Simulation summary

- Ca₄InO in Cmcm, (021) facet: r²SCAN+rVV10 work function 2.65 eV
- Ti₄Hg₄C₃ in P-3m1, (0001) facet: r2SCAN meta-GGA work function 4.50 eV
- Rh₂As in Fm-3m, (210) facet: r2SCAN meta-GGA work function 4.85 eV
- RbSc₂OTe₂ in P4/mmm, (001) facet: r2SCAN meta-GGA work function 0.98 eV
- YSi in I41/amd, (112) surface: r²SCAN+rVV10 work function 3.63 eV
- Ti2GaAl in P4/mmm, (110) surface: r2SCAN meta-GGA work function 4.11 eV
- Ir₅Ge₃ in I4/mcm, (101) facet: r2SCAN meta-GGA work function 4.93 eV
- AcSnGe in Cmcm, (041) facet: DFT-LDA work function 3.97 eV
- Sc4Co2GaGe in P4/mmm, (112) surface: r2SCAN meta-GGA work function 3.87 eV
- ternary skutterudite Rh2Ge3Se3 in R-3, (10-11) surface: r²SCAN+rVV10 work function 4.85 eV
- Zr₁₅Ag₂Hg₂Sb in P4₂/m, (100) facet: r²SCAN+rVV10 work function 3.80 eV
- LiCr₄N₅ in C2/m, (31-2) facet: r2SCAN meta-GGA work function 4.21 eV
- Lu₅Pd₂Cu in I4/mcm, (001) facet: r2SCAN meta-GGA work function 3.63 eV
- ThSi in Cmcm, (010) surface: r2SCAN meta-GGA work function 2.68 eV
- MgPt in P4/mmm, (100) facet: r2SCAN meta-GGA work function 4.05 eV
- VW₄Ge₂Si in I4/mcm, (101) facet: DFT (PBEsol) work function 4.62 eV
- Ni₂AlSi in P4/mmm, (102) facet, without spin polarization: r2SCAN meta-GGA work function 4.86 eV
- Y₂Re₃Ir in R-3m, (10-11) facet: r2SCAN meta-GGA work function 2.61 eV
- TiW₂B₄ in P4₂/mmc, (113) facet: r2SCAN meta-GGA work function 4.48 eV
- Ir2B in P21/m, (100) surface: r2SCAN meta-GGA work function 5.35 eV
- Na₃Ta₇N₁₂ in C2/m, (101) facet: r2SCAN meta-GGA work function 3.43 eV
- TaB in Pnma, (210) facet: r2SCAN meta-GGA work function 4.39 eV; vs experiment: TaB (Cmcm): work function = 2.9 eV
- La2CoCu2 in Cmcm, (010) surface, no spin: DFT (PBEsol) work function 2.52 eV
- BaTaO₃ in Pm-3m, (110) facet: r2SCAN meta-GGA work function 3.17 eV
- Sr2CoAlO6 in Fm-3m, (210) surface: r2SCAN meta-GGA work function 4.60 eV
- IrB₂ in Pmmn, (110) facet: r2SCAN meta-GGA work function 4.87 eV
- Sr2Rh3 in R-3m, (0001) surface: r2SCAN meta-GGA work function 1.81 eV
- HfMnAs₂ in P-3m1, (01-13) facet: r2SCAN meta-GGA work function 4.31 eV
- TiTaN₃ in Cmcm, (021) facet: DFT (PBEsol) work function 3.90 eV
- Ti8Ga2C4Bi3 in R3m, (0001) surface: r2SCAN meta-GGA work function 4.32 eV
- TiZnGa₂ in P4₂/mmc, (112) facet: r2SCAN meta-GGA work function 4.52 eV
- Mg₃Ge₂Se₂ in R-3m, (10-14) facet: r²SCAN+rVV10 work function 3.04 eV